Q: What does r2SCAN give for an O atom (bonded to 4 Zn; 3.36 Å from the defect) at an O vacancy with one H 2.2 Å away (charge -1; as H on metal; the missing O was bonded to 4 Zn; the metals nearest to the vacant site are Zn at 1.6 Å, Zn at 1.6 Å, Zn at 1.9 Å, Zn at 2.3 Å and Zn at 3.4 Å) in a-In-Zn-O (cation ratio In:Zn = 1:5) (remark: such values missed their lab check; a learned potential made the glass; it may ionize in a larger cell; metals trap two of the electrons, and in HSE06 such forms are almost never as stable as charge +1)?
A: The ¹⁷O C_Q is -1.63 MHz and the η (EFG) is 0.33.

Task: estimate the r2SCAN+rVV10 result for interstitial F in stibnite Sb2S3 in Pnma (remark: the guest may have taken a host atom's site).
Answer: QTAIM charge of the F atom with the defect in the +5 charge state -0.76 e and QTAIM charge of the F atom with the defect in the +3 charge state -0.78 e

Q: What does ωB97X-D3(BJ) give for the reactant complex (RC) of the protolysis YCl3(g) + HI(g) → YCl2I(g) + HCl(g) (singlet spin state)?
A: The Y–Cl distance (bond broken in the reaction) is 2.46 Å, the Mayer bond index of the Y-Cl bond that the reaction cleaves is 0.97, the H–I distance (bond broken in the reaction) is 1.61 Å, the Mayer bond index of the H-I bond that the reaction cleaves is 0.95, the Y-I bond distance (bond that forms during the reaction) is 3.06 Å and the Mayer bond order (MBO) of the Y–I bond created during the reaction is 0.38.

Q: What does LDA give for perovskite CaTiO3 with 1 K for Ca and 1 Ta for Ti in 8 formula units (one quasi-random cell, stress-free, space group P1, pseudocubic axes a ≤ b ≤ c) (remark: not checked against measurements; the perovskite cell's tilts and polarity may come from its cation order; includes local shifts around the defects)?
A: The average polar shift of Ti in the a direction is 0.007 Å, the b component of the average Ti polar displacement is 0.005 Å and the mean Ti polar displacement ⟨uc⟩ is 0.048 Å.

Q: What does LC-ωPBE-D3(BJ)/SMD//B3LYP-D4 give for the Si-O bond-breaking step in wet etching of low-k OSG (modeled by the Si(OSiH3)(CH3)2-OSiH3 cluster) by H3PO4 plus H3O⁺ in water (3 additional explicit water molecules, 1 M preassociated etchant, direct pathway without an adduct, not the lowest pathway found) (remark: this method missed its lab check)?
A: The Gibbs free energy barrier at 25 °C (largest rise from the reactants or any preceding minimum) is 88.2 kJ/mol.

Task: estimate the PBEsol on HSE06 geometries result for a F_O-In_Hf pair in monoclinic hafnium oxide (charge -1, spin 1/2, on the O site with 3 Hf at a mean 2.08 Å, about C1 symmetry, nucleus: F with 2 Hf at 2.09 to 2.18 Å, 1 In at 2.28 Å and 1 O at 2.37 Å, part of the defect, 2.28 Å from the atom with the most spin) (remark: this charge is never the stable one).
Answer: Voronoi spin population of the atom 0.052 electrons

Q: What does HSE06 give for Ga on Si's site near the interface of Si3N4 on the polar faces of Al0.25Ga0.75N (2.8 Å into the amorphous Si3N4 from interface 2, the N face, (000-1), of Al0.25Ga0.75N against Si3N4, at a site bonded to 4 N) (remark: one site in one model; one charge is only metastable; the glass itself may hold the carrier; not converged with the cell's size; this method missed its lab check)?
A: The E(-2/-3) − EV, with EV of amorphous Si3N4 is 3.67 eV and the E_CBM(a-Si3N4) − ε(-2/-3) is 0.78 eV.

Task: estimate the r2SCAN result for an In atom (bonded to 5 O; to 6 O without the defect; 2.06 Å from the defect) at an O vacancy (charge +2; the missing O was bonded to 4 In; nearest metals In at 2.1 Å, In at 2.3 Å, In at 2.5 Å, In at 2.6 Å and In at 3.3 Å) in a-In-Zn-O (cation ratio In:Zn = 2:1) (remark: such values missed their lab check, which had only other elements; a learned potential made the glass).
Answer: nuclear quadrupole interaction constant C_Q(¹¹⁵In) 165 MHz and η (EFG) 0.72

Q: What does PBEsol give for a lone Mo atom adsorbed on Al(111) with both in-plane lattice constants expanded by 3% (remark: not checked against measurements; functionals disagree on its spin)?
A: The hopping barrier along the easiest diffusion direction is 0.687 eV and the exchange diffusion barrier with a surface atom is 0.124 eV.

Task: estimate the r2SCAN on HSE06 geometries result for Mo on In's site next to N on O's site in bixbyite In2O3 in Ia-3 (charge +1, spin 1/2, on the In site with 6 O at a mean 2.19 Å, about C1 symmetry, nucleus: In with 6 O at 2.17 to 2.25 Å, 3.44 Å from the atom with the most spin).
Answer: CQ(¹¹⁵In) 164 MHz and Voronoi spin population of the atom 0.002 electrons

Task: estimate the r2SCAN+rVV10//rev-vdW-DF2 result for adsorbed atomic I on Si-terminated NbSi2(10-12) precovered with 16.9 × 10¹⁴ Nb atoms/cm² (in-plane cell area 1.53 nm²) (remark: the same calculation in rev-vdW-DF2 missed its lab check on clean surfaces; the surface itself rearranges; the layer rearranges into a lower form than its reference; the layer is metastable).
Answer: energy of adsorption (negative = exothermic) -4.49 eV and adsorption energy penalty vs. the clean surface (positive = weaker binding) -1.61 eV

Task: estimate the r2SCAN result for brittle cleavage parallel to the (110) crystallographic plane of diplatinum silicide in I4/mmm, #139 (complementary Pt- and Si-terminated surfaces, initial interplanar distance 1.39 Å at the cleavage plane).
Answer: bonds cut per unit area of the cleavage plane 36.1 per nm² and P-wave modulus perpendicular to the plane 447 GPa

Task: estimate the r2SCAN result for Ga-doped InAs (F-43m, 2.8×10²⁰ cm⁻³, 1.56% of In sites substituted) (neutral dopants in a periodic supercell, lattice constants fixed at the undoped r2SCAN+rVV10 values, without SOC) (remark: not checked against measurements).
Answer: valence-band shift ΔEv relative to the undoped crystal, aligned at the host cores -0.004 eV, spectral weight retained by the valence band edge 100 %, Ga character of the VBM 0.3 %, energy shift of the bottom of the conduction band on doping, with the cores of the host atoms lined up -0.017 eV, remaining spectral weight at the bottom of the conduction band 100 % and gallium character of the conduction band edge 1.0 %

Task: estimate the r2SCAN result for H_i near the amorphous-Al2O3/β-Ga2O3(-201) heterointerface (0.2 Å into the β-Ga2O3 from interface 1, bonded to 1 O at charge +1, bonded to 3 Al at charge -1) (remark: one site in one model; one charge is only metastable; its depth differs with its charge; the same calculation in HSE06 missed its lab check).
Answer: (+1/0) defect level above EV of β-Ga2O3 5.12 eV and (+1/-1) defect level above EV of β-Ga2O3 3.56 eV

Task: estimate the PBEsol (partly with r2SCAN force constants) + T-matrix result for Y on Ga's site in wurtzite GaN in P63mc (neutral) (remark: not checked against measurements; from a small supercell, whose images affect the defect strongly).
Answer: lowest phonon scattering resonance frequency (sharp or broad) from phase-shift analysis 3.1 THz

Q: What does binary-encounter-Bethe (BEB) theory on G0W0 levels//ωB97X-D3(BJ) give for gaseous PMe3 (name: trimethylphosphine) (remark: not checked against measurements)?
A: The total ionization cross section at an incident electron energy of 10 eV is 0.320 Å², the total ionization cross section at an incident electron energy of 12 eV is 0.858 Å², the total ionization cross section at an incident electron energy of 15 eV is 2.24 Å², the total ionization cross section at an incident electron energy of 20 eV is 5.53 Å², the total ionization cross section at an incident electron energy of 30 eV is 10.0 Å² and the total ionization cross section at an incident electron energy of 50 eV is 13.3 Å².